Computed values

| Compound | Space group | Case | Theory | Separation of the silicon–nitrogen neighbours most extended by the load when sheared to 0% strain [angstrom] | Separation of the silicon–nitrogen neighbours most extended by the load when sheared to 1.4% strain [angstrom] | Separation of the silicon–nitrogen neighbours most extended by the load when sheared to 3.5% strain [angstrom] | Separation of the silicon–nitrogen neighbours most extended by the load when sheared to 7% strain [angstrom] | Separation of the silicon–nitrogen neighbours most extended by the load when sheared to 10.5% strain [angstrom] | Separation of the silicon–nitrogen neighbours most extended by the load when sheared to 14% strain [angstrom] |
|---|---|---|---|---|---|---|---|---|---|
| silicon nitride | #176 | structure type β-Si₃N₄, shear loading on (011̄0) parallel to [0001], other σ_ij = 0 | r2SCAN | 1.729 | 1.729 | 1.730 | 1.734 | 1.741 | 1.752 |